Simulation summary

pristine Cu(100), ordered monolayer of the phosphonic acid C12H11O3P (R-PO(OH)2 → RPO3H* + ½ H2, R = biphenyl-4-yl), 3.94 molecules per nm², 2 per cell | rev-vdW-DF2 (remark: this kind of calculation missed its lab check) | d_SAM (top uncoated-surface atom to top adsorbate atom, excl. H) 10.9 Å